The In_Zn-Cu_Zn associate in zinc monoxide (charge +1, spin 1/2, about C1 symmetry) was studied in HSE06, where its sum of Cu atomic spin populations equals 0.79 electrons, its sum of In atomic spin populations equals 0.00 electrons, its sum of O atomic spin populations equals 0.20 electrons and its sum of Zn atomic spin populations equals 0.01 electrons.